Calculated properties

| Crystal | Space group | Functional | Remark | Maximum zone-center phonon frequency (no LO-TO splitting) [cm⁻¹] |
|---|---|---|---|---|
| AlB2P2Sb | P3m1, trigonal | DFT-PBEsol | without LO-TO splitting | 709 |
| Ag2MgSr | R-3m, rhombohedral | DFT (r2SCAN) | without LO-TO splitting | 246 |
| SrLi2Se2 | P-3m1, trigonal | DFT-PBEsol | without LO-TO splitting | 355 |
| AlInAsSb | P3m1, trigonal | DFT-PBEsol | without LO-TO splitting | 340 |